Simulation summary

Crystal & Space group & Functional & Remark & Energy of formation [eV/atom] \\
\hline
LiLa$_2$AuO$_2$Te$_2$ & P$\bar{4}$m2, #115 & r2SCAN+D4 & - & -2.30 \\
MgP$_4$ & P2$_1$/c, #14 & WC & doubtful: it includes the strain energy of another functional's geometry & -0.33 \\
Ca$_2$LuS$_3$ & P$\bar{3}$m1, #164 & LDA & - & -2.27 \\
Mo2SSe3 & C2/m & r2SCAN+rVV10 & - & -0.83 \\
LuZrN$_2$ & R$\bar{3}$m, #166 & MS0 & - & -1.87 \\
Hf$_2$NbZn & P4/mmm, #123 & GGA-PBEsol & - & -0.09 \\
La$_3$Tl$_3$Se$_2$STe$_3$ & Cm, #8 & MS0 & - & -1.37 \\
Cd$_2$SeTe & P3m1, #156 & rMS-RPBEl & - & -0.49 \\
Al$_4$Ge & I4/m, #87 & MACE-MPA-0 (machine-learned potential) & - & 0.07 \\
Pt$_2$CuGa & Fm$\bar{3}$m, #225 & r²SCAN & - & -0.46 \\
In2SbTe & P4/mmm & GGA-PBEsol & - & -0.16 \\
ZrTeSeCl2 & Cm & r2SCAN+D3(BJ) & - & -1.47 \\